DFT results

According to AM05, Au<sub>2</sub>Ca<sub>2</sub>Ba (I4/mmm, tetragonal) has a density of states within about 0.4 eV of the Fermi level of 0.687 states/eV per atom. According to DFT-PBEsol, a neutral Sc-on-Y antisite in YScIn2N4 (Cmmm) (32-atom cell, from the pure elements) has a formation energy of -0.2 eV. According to DFT (r2SCAN), a fluorine-for-oxygen substitution in Sn<sub>3</sub>La<sub>5</sub>O (Fmmm, orthorhombic) (substituted fraction x = 1/4) has a lattice constant a of 12.32 Å, a lattice constant b of 12.33 Å, a lattice constant c of 14.57 Å, a mean distance from the doped site to its 4 nearest neighbours of 2.502 Å and a change in volume per atom of -0.239 %. At the hybrid DFT (HSE06) level, the (001) facet of aragonite (CaCO<sub>3</sub>) (slab thickness = 15.9 Å) shows a surface energy of 0.6 J/m2. When CaCO3 (R-3c) is measured, the surface energy is 0.23 J/m² (single crystal, solid-vapour). At the DFT (r2SCAN) level, a tin-for-antimony substitution (site 1 of 3) in Ga<sub>7</sub>As<sub>4</sub>Sb<sub>3</sub> (P1, triclinic) (substituted fraction x = 1/6) (remark: doubtful) shows a substitution energy of 0.8 eV. According to DFT-PBEsol, a (11-20) slab of Y<sub>3</sub>C (around 7 angstroms thick, outermost yttrium swapped out for scandium) has a density of states within about 0.2 eV of the Fermi level of 1.056 states/eV per atom. At the r2SCAN-L level, Ag<sub>4</sub>LaMg<sub>8</sub> (I4/mmm, tetragonal) shows a density of states within about 0.4 eV of the Fermi level of 0.530 states/eV per atom. At the DFT (LDA) level, Bi substituting for Te (site 2 of 4) in Cd7Se3Te4 (R3m) (1 in 12) (remark: doubtful: the moment doesn't fit the electron count, so bands are partly filled on this k-mesh) shows a net spin moment of the cell of 0.614 μB and a largest spin moment on one atom of 0.250 μB. According to r2SCAN+rVV10, the (010) surface of Fe2P2O7 (P21/c) (14.7 Å film) has a computed band gap of 0.7 eV. According to DFT (r2SCAN), Hg<sub>4</sub>PbSe<sub>5</sub> (Imm2, orthorhombic) has a mean electron effective mass of 0.49 m_e. According to DFT (r2SCAN), the (100) facet of BiIrSe (P2<sub>1</sub>/c, monoclinic) (slab thickness = 12.7 Å) has a surface energy of 0.9 J/m2. At the MACE-MPA-0 (machine-learned potential) level, a neutral vanadium vacancy in Mn<sub>4</sub>MoV (F-43m, cubic) (relative to the pure elements, supercell of 24 atoms) shows a formation energy of 3.5 eV. According to DFT-PBEsol, neutral interstitial tin in SnIr<sub>2</sub>La<sub>5</sub> (Fmmm, orthorhombic) (relative to the pure elements, supercell of 32 atoms) has a formation energy of 0.1 eV. At the MACE-MPA-0 (machine-learned potential) level, La<sub>6</sub>PSb<sub>5</sub> (C2/m, monoclinic) shows a volume of 34 Å³/atom. At the DFT-PBEsol level, a carbon-for-nitrogen substitution in AgZrHf<sub>2</sub>N (P2/m, monoclinic) (substituted fraction x = 1/6) shows a substitution energy of 2.1 eV. According to hybrid DFT (HSE06), Ca6NiAs2 (P-62m) has a density of states within about 0.4 eV of the Fermi level of 0.424 states/eV per atom.